Calculated properties

orthorhombic Zr₃ZnO (Cmcm, no. 63)
functional: r2SCAN
electrical resistivity of a square nanowire 8 nm wide at 300 K (r2SCAN, with any SOC correction): 33.8 uOhm cm
Drude scattering time τ at 300 K: 7.37 fs
phonon contribution to the resistivity at 77 K from Ziman's formula with the r2SCAN functional and any spin-orbit coupling (SOC) correction: 8.37 uOhm cm
ħω_p (r²SCAN): 3.47 eV
relative increase in electron-phonon resistivity with temperature at 300 K in r²SCAN (spin-orbit correction included, if any): 0.367 % per K
ratio of worst-direction to best-direction resistivity in r2SCAN, after any SOC correction: 5.52